Simulation summary

AgTlSe<sub>2</sub> in R-3m / GGA-PBEsol / a-axis length: 4.013 angstrom / c: 19.40 angstrom / volumetric mass density: 8.658 g/cm^3 / nearest-neighbor distance averaged over all atoms: 2.776 angstrom / shortest center-to-vertex distance in the Se coordination polyhedron: 2.723 angstrom / longest Se–neighbour distance in the first coordination sphere: 2.936 angstrom
Pd<sub>3</sub>PtAg<sub>2</sub>S<sub>6</sub> in P-3m1, at 8 gigapascals / HSE06 hybrid DFT / relative change in volume ΔV/V<sub>0</sub>: -9.905 %